With transition-state theory on r2SCAN+rVV10 (no better than guessing on published processes), we obtain for the initial uptake of bis(acetylacetonato)dioxomolybdenum with no inhibitor on bare Ru(0001) versus amorphous Si3N4 with 4.3 NH2 and 4.3 NH per nm² (precursor at 10 Pa) (remark: this method missed its lab check on sticking probabilities; first steps on ideal surfaces, not a film's selectivity; one patch of a glass that a learned potential made; the slab has a lower form; this approach missed its lab check on selectivity; uptake on Ru(0001) may be too high; uptake on Si3N4 may be too low) a log10 uptake rate on Ru(0001) minus log10 uptake rate on Si3N4 at 150 °C of 1.2, a log10 uptake rate on Ru(0001) minus log10 uptake rate on Si3N4 at 250 °C of 2.2 and a log10 uptake rate on Ru(0001) minus log10 uptake rate on Si3N4 at 350 °C of 3.0.